* FeSiP3O11 (space group #167): r²SCAN+U G-modulus 40 GPa, Young's modulus (Y) 95 GPa
* VOI (space group #59): r²SCAN+rVV10 G-modulus 26 GPa, Young's modulus (Y) 65 GPa
* CuFeO(AsO4) (space group #62): r²SCAN+U G-modulus 47 GPa, Young's modulus (Y) 125 GPa
* hexagonal Mn5Si3 (space group P63/mcm): DFT (r2SCAN) G-modulus 88 GPa, Young's modulus (Y) 219 GPa
* NiBe2 (space group #164): DFT (PBEsol) G-modulus 120 GPa, Young's modulus (Y) 293 GPa
* LaSbS (space group #11): r²SCAN+rVV10 G-modulus 43 GPa, Young's modulus (Y) 108 GPa
* CoMoN2 (space group P63/mmc): DFT (r2SCAN) G-modulus 145 GPa, Young's modulus (Y) 370 GPa
* HfZn3 (space group #139): DFT (r2SCAN) G-modulus 43 GPa, Young's modulus (Y) 115 GPa
* Hf3Nb5S4 (space group #12): DFT (r2SCAN) G-modulus 50 GPa, Young's modulus (Y) 122 GPa
* TiNb3VTe2Se6 (space group #194): DFT (PBEsol) G-modulus 55 GPa, Young's modulus (Y) 134 GPa
* NaNi3O6 (space group #63): r²SCAN+U+rVV10 G-modulus 44 GPa, Young's modulus (Y) 111 GPa
* Sc6Ga2B (space group #225): DFT (r2SCAN) G-modulus 55 GPa, Young's modulus (Y) 132 GPa
* Mn3Fe2Ge (space group #13): DFT (r2SCAN) G-modulus 56 GPa, Young's modulus (Y) 144 GPa
* HfW2O5 (space group #63): r²SCAN+U G-modulus 35 GPa, Young's modulus (Y) 98 GPa
* ThAg2P2 (space group #164): DFT (r2SCAN) G-modulus 45 GPa, Young's modulus (Y) 117 GPa
* V2ReMn (space group #225): DFT (r2SCAN) G-modulus 118 GPa, Young's modulus (Y) 285 GPa
* ZrTi2Co (space group P4/mmm): DFT (r2SCAN) G-modulus 62 GPa, Young's modulus (Y) 158 GPa
* Cd4MnFe4Al6S20 (space group #5): DFT (r2SCAN) G-modulus 21 GPa, Young's modulus (Y) 53 GPa
* Mn6CoIr (space group I4/mmm): DFT (r2SCAN) G-modulus 69 GPa, Young's modulus (Y) 172 GPa
* AlCr3S4 (space group #221): DFT (r2SCAN) G-modulus 52 GPa, Young's modulus (Y) 133 GPa
* Be23Si3P14 (space group #6): DFT (r2SCAN) G-modulus 70 GPa, Young's modulus (Y) 166 GPa
* Mn2CoB (space group #12): DFT (r2SCAN) G-modulus 95 GPa, Young's modulus (Y) 231 GPa
* MnZn2 (space group #227): DFT (r2SCAN) G-modulus 73 GPa, Young's modulus (Y) 175 GPa
* Sr3Ni8B8 (space group #2): DFT (r2SCAN) G-modulus 48 GPa, Young's modulus (Y) 125 GPa
* Th3SeS2 (space group P-3m1): DFT (r2SCAN) G-modulus 38 GPa, Young's modulus (Y) 102 GPa
* CrFeB2 (space group #26): DFT (PBEsol) G-modulus 182 GPa, Young's modulus (Y) 454 GPa
* Fe3V2O8 (space group #2): r²SCAN+U G-modulus 81 GPa, Young's modulus (Y) 213 GPa
* Co2BeZn (space group #187): DFT (r2SCAN) G-modulus 60 GPa, Young's modulus (Y) 159 GPa
* TaVRu2 (space group I4/mmm): DFT (PBEsol) G-modulus 68 GPa, Young's modulus (Y) 188 GPa
* Mo2ReC3 (space group #189): DFT (r2SCAN) G-modulus 283.9 GPa, Young's modulus (Y) 686 GPa
* TiCo7 (space group #225): DFT (r2SCAN) G-modulus 101 GPa, Young's modulus (Y) 257 GPa
* K2[B(OH)3](C4H2O4) (space group #19): DFT (r2SCAN) G-modulus 9 GPa, Young's modulus (Y) 24 GPa